Compound; Space group; System; Functional; Remark; Result
tetragonal Mg5AgSn4; P4/mmm; (110) face, 9.4 Å thick; DFT-PBEsol; doubtful; mean density of states in a window of roughly ±0.2 eV centred on E_F 0.374 states/eV per atom
trigonal ordered HfS1.5Se0.5; P-3m1; freestanding sheet, layer count 1; rev-vdW-DF2; -; E_vac − E_CBM 5.36 eV
cubic MoCu3Te4; P-43m; neutral missing tellurium atom (v_Te), 32-site supercell; DFT-HSE06; -; mean density of states in a window of roughly ±0.4 eV centred on E_F 0.468 states/eV per atom
Y4Sc3; I4/mmm; (101) surface, 6.8 Å film; vdW-DF; -; mean density of states in a window of roughly ±0.2 eV centred on E_F 2.014 states/eV per atom
Sr4BiTe2Br; I4/mmm; -; DFT-PBEsol; without LO-TO splitting; ω_max(Γ) 130 1/cm
monoclinic GaNbO4; P2/c; (001) face, 4.9 Å thick; MACE-MPA-0 (machine-learned potential); -; surface energy σ 0.86 J m-2
Hf2ZnC; P63/mmc; Si substituting for C, 1 in 8; DFT-PBEsol; -; mean density of states in a window of roughly ±0.4 eV centred on E_F 0.623 states/eV per atom
tetragonal YScCu; I4mm; -; DFT-r2SCAN; -; mean density of states in a window of roughly ±0.4 eV centred on E_F 1.037 states/eV per atom
tetragonal InBi; P4/nmm; indium-site ruthenium (Ru_In), 1 out of 16; DFT-r2SCAN; doubtful: it includes the strain energy of another functional's geometry; energy of substitution 1.68 eV
monoclinic Ta4Mo3; C2/m; (100) face, 15.2 Å thick; DFT-PBEsol; -; mean density of states in a window of roughly ±0.2 eV centred on E_F 0.793 states/eV per atom
Ag2GeS2Te; Imm2; -; DFT-PBEsol; -; K_0 59 GPa
trigonal LaPdZn; P31m; lanthanum-site yttrium (Y_La), 1 out of 9; DFT-r2SCAN; -; "a-axis lattice constant 7.453 angstrom; cell parameter along the c axis 4.026 angstrom; avg. dopant–NN distance (11 neighbors) 3.140 angstrom; volume change per atom -1.187 %"
cubic Hf3N4; I-43d; hafnium-site platinum (Pt_Hf), 1 out of 12; mBEEF; doubtful: it includes the strain energy of another functional's geometry; energy of substitution 7.22 eV
monoclinic Y6P2SbAs3; Cm; -; PET-OMAD-S (machine-learned potential); -; "S-wave velocity of the polycrystalline material 2.958 km/s; Debye temperature from elastic wave velocities 339.5 K"
orthorhombic AuGa; Pnma; gallium-site zinc (Zn_Ga), 1 out of 16; r2SCAN+rVV10; -; mean density of states in a window of roughly ±0.4 eV centred on E_F 0.247 states/eV per atom
tetragonal LuCuAs2; P4/nmm; (100) face, 9.5 Å thick; vdW-DF; -; work function Φ 4.41 eV
monoclinic Ti2Mo3Si4; P2_1/c; silicon-site arsenic (As_Si) (next to 4 Mo, 1 Si and 4 Ti), 1 out of 16; r2SCAN+SOC; doubtful: it includes the strain energy of another functional's geometry; energy of substitution 0.55 eV
Fe8Ir; I4/mmm; -; PET-OMat-S (machine-learned potential); -; K_0 143 GPa
orthorhombic SrCu2O3; Cmmm; -; BEEF-vdW; -; mean density of states in a window of roughly ±0.4 eV centred on E_F 0.309 states/eV per atom
triclinic CsMnTe2; P-1; neutral lithium interstitial defect (Li_i), 32-site supercell; DFT (LDA); doubtful; "total spin magnetic moment of the cell 0.329 μB; highest spin moment of any atom 4.117 μB"
CaZn3Ge2; C2/m; (100) surface, 7.2 Å film; DFT-HSE06; doubtful: it includes the strain energy of another functional's geometry; surface energy σ 0.81 J m-2
La2Lu2Co2Sn5; Cm; -; PET-OMat-S (machine-learned potential); -; "VRH shear modulus G 32.45 GPa; VRH Young's modulus 83.97 GPa; highest zone-center phonon frequency of the computed cell 223.1 1/cm; enthalpy of mixing ΔH_mix from the C2/m end members Lu4Co2Sn5 and La4Co2Sn5 17.78 meV atom⁻¹; Poisson's ratio (Hill) 0.294; longitudinal wave velocity of the polycrystalline aggregate 3.673 km/s"
rhombohedral MgZn4S3Te2; R3m; -; DFT (LDA); doubtful: the gap is so narrow that the bands may be inverted; electron band mass 0.12 m_e
orthorhombic Ba2SiS4; Ama2; neutral missing barium atom (v_Ba) (6-fold site), 28-site supercell; DFT-HSE06; -; "average displacement of first-nearest-neighbor atoms away from the defect site 0.086 angstrom; maximum change in position of a host atom 0.566 angstrom"